First-principles data

When Zr3Pt2NiGe3 in Imm2 is calculated with MACE-MPA-0 (machine-learned potential), the Debye temperature derived from elastic moduli is 322.3 K.
We ran r2SCAN on α-HoSF and found that its magnetization M is 1.33 Bohr magnetons per atom.
When a neutral Ni vacancy (site 1 of 3) in Ba6Ni5O15 in R32 (26-atom cell, from the pure elements) is calculated with SOGGA (remark: doubtful: it includes the strain energy of another functional's geometry), the energy of formation is 2.96 eV.
When Pb4SnSe2Te3 in Cm is calculated with PET-OMAD-S (machine-learned potential), the incompressibility is 43 GPa.
When Mn2Fe2Co3(101) surface in I4/mmm (thickness t = 8.2 Å) is calculated with r2SCAN, the near-Fermi-level density of states (DOS, window half-width ≈ 0.2 eV) is 0.620 states/eV per atom, the spin polarisation of the electronic states near the Fermi level is -27.49 % and the largest local spin magnetic moment μ_spin is 4.136 Bohr magnetons.
When half-Heusler VRuSb(110) surface (thickness t = 12.7 Å) is calculated with r2SCAN, the IP is 4.41 eV.
When Ni3Fe2Co in P1 is calculated with r2SCAN, the unit-cell parameter a is 3.559 Å, the lattice parameter b is 4.408 Å, the cell parameter along the c axis is 4.941 Å, the crystal density is 8.690 g/cc, the average nearest-neighbor distance ⟨d_NN⟩ is 2.437 Å and the average bond length from Co to its 12 closest atoms is 2.496 Å.
When CoNiCuAl3(110) surface in P4mm (thickness t = 6.1 Å) is calculated with HSE06, the magnetization M is 0.23 Bohr magnetons per atom.
When HgGeSe(110) surface in Pmn2_1 (thickness t = 6.6 Å) is calculated with HSE06, the computed bandgap is 0.78 eV.
When a neutral vacancy on the S sublattice (site 2 of 5) in TaW3S5Se3 in P1 (24-atom supercell, referenced to the pure elements) is calculated with rVV10, the energy of formation is 3.12 eV.
We ran r2SCAN on TiIrSi in P31m (remark: doubtful: the average over energy may be far from the value at the Fermi level itself, and can even change the other way) and found that its near-Fermi-level density of states (DOS, window half-width ≈ 0.4 eV) is 0.576 states/eV per atom.
We ran PET-MAD-S 1.6+D3(BJ) (machine-learned potential) on a sheet of BSe in P-3m1 (2L) and found that its cleavage energy E_cl is 0.37 J m⁻².
We ran PET-OMAD-S (machine-learned potential) on RbHgSbSe3(001) surface in P2_1/c (thickness t = 12.6 Å) and found that its surface energy σ is 0.26 J m⁻².
We ran LDA on Ni2GeO4 in Fd-3m and found that its largest local spin magnetic moment μ_spin is 1.527 Bohr magnetons. In the lab, it shows an ordered moment of 2.2 μB (spinel, for Ni, neutron diffraction).
We ran HSE06 on a substitutional Zn impurity at the Cd site (3-fold site) in KCd4P3 in R-3m (site fraction 1/16) and found that its energy of substitution is -0.23 eV.
When PtNiCu3 in Imm2 is calculated with r2SCAN, the E_f is -0.03 eV atom⁻¹.
We ran r2SCAN on a neutral vacancy on the N sublattice (next to 1 Al and 3 Ga) in Ga5AlN6 in C222 (supercell size: 24 atoms) and found that its mean outward NN displacement Δr around the defect is -0.050 Å and its maximum atomic displacement in the host lattice is 0.092 Å.
When Ba3SrO8 in Immm is calculated with SOGGA (remark: doubtful: it includes the strain energy of another functional's geometry), the energy of mixing ΔE_mix (reference states: BaO2 and SrO2, both in space group I4/mmm) is 10.66 meV atom⁻¹.
We ran HSEsol on the (100) surface of CsPb2F5 in I4/mmm (9.4 Å film) (remark: doubtful: the cells may differ in a second way, such as a distortion that only some of them made, so their differences needn't come from the stated change) and found that its IP is 6.44 eV.
When MgMo4Ir5(101) surface in P4/mmm (thickness t = 11.0 Å) is calculated with PBEsol, the surface energy σ is 3.18 J m⁻².
When Mg2AlGaTe2Se3 in C2/m is calculated with rev-vdW-DF2, the average bond length from Ga to its 4 closest atoms is 2.559 Å and the average bond length from Al to its 4 closest atoms is 2.522 Å.
When a substitutional Ta impurity at the Nb site (site 1 of 3) in Nb3WSi2C6 in P3m1 (site fraction 1/9) is calculated with LDA, the near-Fermi-level density of states (DOS, window half-width ≈ 0.4 eV) is 0.452 states/eV per atom.
We ran AM05 on Ba3La3YO9 in R3 (remark: doubtful: it includes the strain energy of another functional's geometry) and found that its energy of mixing ΔE_mix (reference states: Ba3Y4O9 and Ba3La4O9, both in space group R3) is 15.66 meV atom⁻¹.
We ran PET-OMAD-S (machine-learned potential) on Li substituting for Ag in PtAgCu8Al2 in P1 (1 in 4) and found that its energy of substitution is -0.52 eV.